DFT results

BiInO3 (Pna21) | r2SCAN meta-GGA | effective electron mass mn* in the direction of lowest mass 0.81 m0 | maximum directional electron effective mass 2.21 m0 | vertical energy gap from the conduction band edge to the next band up 0.14 eV | minimum energy separation to the next conduction band for states near the CBM 0.00 eV | abs(Ec↑ − Ec↓) 0.00 eV | minimum eigenvalue of the hole effective-mass tensor 2.28 m0